| Crystal | Space group | Method | Remark | Electron effective mass [electron masses] |
|---|---|---|---|---|
| Li₆SnSi₂F₁₈ | P3 | optB88-vdW | - | 1.49 |
| BaTaNO₂ | Imma | r2SCAN | - | 0.35 |
| GaAl₄As₂Sb₃ | Cm | LDA | - | 0.36 |
| Cs2CaCl2I2 | I4/mmm | AM05 | - | 0.49 |
| Be₂Zn₃SSe₄ | I4̄m2 | HLE16 | - | 0.25 |
| Cs₂RbI₃Br₆ | C2/m | r2SCAN | - | 0.91 |
| BeZnTe₂ | Pmc2₁ | PBEsol | doubtful | 0.31 |
| Li3Ba2TaN4 | C2/c | LAK | - | 0.98 |